Compound & Theory & Remark & Reaction energy relative to isolated adsorbed species, without coadsorbate interactions [eV] \\
\hline
NH$_{2}$* dissociation to NH* + H* at the (111) surface of iridium & optB88-vdW//rev-vdW-DF2 & not checked against measurements & -0.19 \\